Simulation summary

We ran r2SCAN on W2RuNi [#139] and found that its E_f is 0.04 eV atom⁻¹.
We ran r2SCAN on SrPtO3 [R-3] and found that its E_f is -1.62 eV atom⁻¹.